PBE+D3(BJ) predicts that ZrSeTe [R3m, No. 160] has a heat of formation of -1.0 eV per atom. PBEsol gives Na2HCl [P4/mbm, No. 127] (remark: doubtful: it includes the strain energy of another functional's geometry) a heat of formation of -0.9 eV per atom. vdW-DF predicts that SnGeSe2 [Pmn21] has a heat of formation of -0.4 eV per atom. PBEsol predicts that HfNbC2 [P4/mmm, No. 123] has a heat of formation of -0.8 eV per atom. r2SCAN gives Pd3PtGe2Si2 [Pm, No. 6] (remark: doubtful: it includes the strain energy of another functional's geometry) a heat of formation of -0.5 eV per atom. PBE+U gives Eu2NiP3 [Pnma] a heat of formation of -0.8 eV per atom. PBE predicts that KLiTaNbO6 [R3, No. 146] (remark: doubtful: it includes the strain energy of another functional's geometry) has a heat of formation of -2.6 eV per atom. r²SCAN+D3(BJ) gives IrCu [C2/m, No. 12] a heat of formation of 0.5 eV per atom. PBE predicts that Ba2AlTaO6 [Fm-3m, No. 225] has a heat of formation of -3.0 eV per atom. PBE predicts that InSbTe4 [Cmmm, No. 65] has a heat of formation of 0.1 eV per atom. r2SCAN predicts that rock-salt GeS [Fm-3m] has a heat of formation of -0.1 eV per atom. In the lab, GeS (Pnma) shows a formation enthalpy of -17 kcal/mol (298 K). MACE-MPA-0+D3(BJ) (machine-learned potential) predicts that AgAsBr4 [C2/m] has a heat of formation of -0.6 eV per atom.